Computed values

| formula | space group | system | theory | remark | log₁₀ solubility of Cl (Cl/host atomic ratio) at 100 °C | log₁₀ solubility of Cl (Cl/host atomic ratio) at 400 °C | log₁₀ solubility of Cl (Cl/host atomic ratio) at 800 °C |
|---|---|---|---|---|---|---|---|
| ZrB2 | P6/mmm, hexagonal | Cl_i, under 1 bar of Cl2, if no compound forms | r²SCAN+rVV10 on rescaled r²SCAN geometries | not checked against measurements | -152.9 | -87.0 | -56.4 |
| NbC | Fm-3m, cubic | Cl_i, Cl takes a site of C and pushes that atom out, under 1 bar of Cl2, if no compound forms | RPBE on rescaled r²SCAN geometries | not checked against measurements; the defect's cell may have distorted, which slightly raises its energy; the small cell strains the interstitial, raising its energy | -98.4 | -56.1 | -36.4 |
| WN | Pm-3m, cubic | Cl_i, Cl takes a site of N and pushes that atom out, under 1 bar each of HCl and H2, if no compound forms | r²SCAN | not checked against measurements; the lowest interstitial has a host atom off its site, which may take a high barrier to reach; in the undisturbed crystal it would dissolve less, bind to vacancies much more strongly and perhaps move faster | -58.4 | -34.5 | -23.2 |
| WSi2 | I4/mmm, tetragonal | Cl_i, under 1 bar each of HCl and H2, if no compound forms | r²SCAN+rVV10 on rescaled r²SCAN geometries | not checked against measurements | -137.0 | -78.3 | -51.0 |
| Ni2Si | Pnma | interstitial Cl, under 1 bar of Cl2, if no compound forms | RPBE on rescaled r²SCAN geometries | not checked against measurements; the small cell strains the interstitial, raising its energy | -83.9 | -48.8 | -32.4 |